First-principles data

At the LC-ωPBE level, an O vacancy near the interface of GeO2 on Ge(001) (5.1 Å into the amorphous GeO2 from interface 2, total charge 0, reaction: Ge-Ge + a free H atom → Ge• + H-Ge, or a bridge of H) (remark: one path at one site in one model; not checked against measurements) shows an energy of the transition state relative to the neutral site alone and a free H atom of 0.05 eV and an energy of the final state relative to the neutral site alone and a free H atom of -2.32 eV.